When one Br atom on free-standing pristine graphene (at the transition state for passing through) is calculated with r²SCAN+rVV10 (remark: bonds of the sheet break open), the max. harmonic vib. freq. of the guest (frozen host) is 248 cm-1 and the frozen-sheet ν̃_harm of the 2nd highest guest mode is 139 cm-1. When one H2 molecule on free-standing pristine monolayer 1H-WS2 (at the transition state for passing through) is calculated with r²SCAN+rVV10 (remark: the gas bonds to the opening on its way, and may stay there; the molecule splits and forms again on the way), the max. harmonic vib. freq. of the guest (frozen host) is 2471 cm-1, the frozen-sheet ν̃_harm of the 2nd highest guest mode is 1810 cm-1, the 3rd highest harmonic vibrational frequency of the guest (sheet fixed) is 1007 cm-1, the harmonic frequency of the guest's 4th highest mode (frozen sheet) is 561 cm-1, the harmonic frequency of the guest's 5th highest mode (frozen sheet) is 502 cm-1 and the ν‡ along the reaction coordinate (sheet held fixed) is 598 cm-1. When a lone O₂ molecule on pristine, unsupported monolayer InSe (saddle-point configuration for penetration) is calculated with r²SCAN+rVV10 (remark: the gas bonds to the opening on its way, and may stay there; the molecule can also react with the sheet), the max. harmonic vib. freq. of the guest (frozen host) is 946 cm-1, the frozen-sheet ν̃_harm of the 2nd highest guest mode is 384 cm-1, the 3rd highest harmonic vibrational frequency of the guest (sheet fixed) is 267 cm-1, the harmonic frequency of the guest's 4th highest mode (frozen sheet) is 146 cm-1, the harmonic frequency of the guest's 5th highest mode (frozen sheet) is 140 cm-1 and the ν‡ along the reaction coordinate (sheet held fixed) is 121 cm-1. When one F atom on free-standing graphene with a Stone-Wales defect (where it lands) is calculated with r²SCAN+rVV10, the max. harmonic vib. freq. of the guest (frozen host) is 553 cm-1, the frozen-sheet ν̃_harm of the 2nd highest guest mode is 239 cm-1 and the 3rd highest harmonic vibrational frequency of the guest (sheet fixed) is 222 cm-1. When one H atom on free-standing monolayer h-BN with a four-atom hole (one N and its three neighbours) whose 6 rim atoms each carry one H (at the point of landing) is calculated with r²SCAN+rVV10 (remark: within the noise), the max. harmonic vib. freq. of the guest (frozen host) is 164 cm-1, the frozen-sheet ν̃_harm of the 2nd highest guest mode is 104 cm-1 and the harmonic vibrational frequency of the guest, 3rd highest, sheet atoms fixed, negative = imaginary is -136 cm-1. When one S atom on free-standing monolayer 1H-WS2 with two S vacancies, one in each face and as close as they can be (saddle-point configuration for penetration) is calculated with r²SCAN+rVV10 (remark: bonds of the sheet break open; changing places with one of the sheet's atoms may be far easier), the max. harmonic vib. freq. of the guest (frozen host) is 518 cm-1, the frozen-sheet ν̃_harm of the 2nd highest guest mode is 517 cm-1 and the harmonic vibrational frequency of the guest, 3rd highest, sheet atoms fixed, negative = imaginary is -172 cm-1. When one S atom on free-standing graphene with a six-carbon vacancy (one hexagon) functionalized with 6 H atoms, one per rim carbon (at the point of landing) is calculated with r²SCAN+rVV10, the max. harmonic vib. freq. of the guest (frozen host) is 402 cm-1, the frozen-sheet ν̃_harm of the 2nd highest guest mode is 221 cm-1 and the 3rd highest harmonic vibrational frequency of the guest (sheet fixed) is 190 cm-1.